First-principles data

BiCuOSe [P4/nmm]
functional: HSE06
theoretical direct band gap: 1.33 eV

KBaFe₂O₄ [I4̄, #82]
functional: r2SCAN
theoretical direct band gap: 1.54 eV